Simulation summary

- low-density a-InGaZnO₄ (ρ = 5.53 g/cm³), In atom (bonded to 6 O at 2.06 to 2.36 Å), defect-free, melt-quenched sample 8: HSE06 on r²SCAN geometries (remark: such values missed their lab check, which had only other elements; a learned potential made the glass) QCC C_Q for In-115 228 MHz